Crystal	Symmetry	System	Theory	Remark	Result
LaYTa2S8	Cm	-	vdW-DF	-	theoretical energy gap 0.32 eV
C1 Ge2 Si2 Sn1	Imm2	+2% biaxial strain in the (001) plane	MACE-MPA-0 (machine-learned potential)	doubtful: it relaxed to a cell whose proportions differ from the given one's by over 8%	volume per atom 19.7 Å^3/atom
ordered Ta1.5Nb0.5O5	Pm	+3% biaxial strain in the (100) plane	PBEsol	-	strain energy per atom 33.95 meV per atom; mean in-plane stress (negative in compression) 12.85 GPa
GaAlP2	R3m	-	PBE+D3(BJ)	-	CBM effective mass 0.32 m0